## NbCuZnIn (space group Pmmm)
r²SCAN results
states at the Fermi level: 0.39 per eV per atom

## AgPd3Y2Si4 (space group P-4m2, no. 115)
r²SCAN results
plasma frequency: 5.26 eV
rms Fermi velocity: 7.65 ×10⁵ m/s
resistivity times mean free path: 13.8 ×10⁻¹⁶ Ω m²
lowest plasma frequency: 4.26 eV
highest plasma frequency: 5.69 eV
resistivity times mean free path along best axis: 11.7 ×10⁻¹⁶ Ω m²

## ZnTl2SiSe4 (space group I-42m, no. 121)
r2SCAN+rVV10 results
electron mass (in the ab plane): 0.46 m_e
electron mass (along c): 0.21 m_e

## Al2La6GeS14 (space group P3, no. 143)
r²SCAN results
mean electron mass: 2.50 electron masses